First-principles data

Q: What does DD-RSH-CAM give for a vacant O site in barium magnesium carbonate (space group R-3)?
A: The (+2/+1) thermodynamic transition level above the valence band edge is 3.96 eV, the (+2/+1) thermodynamic transition level below the conduction band edge is 5.07 eV, the (+1/0) thermodynamic transition level above the valence band edge is 4.52 eV, the (+1/0) thermodynamic transition level below the conduction band edge is 4.51 eV, the (0/-1) thermodynamic transition level above the valence band edge is 7.57 eV and the (0/-1) thermodynamic transition level below the conduction band edge is 1.46 eV.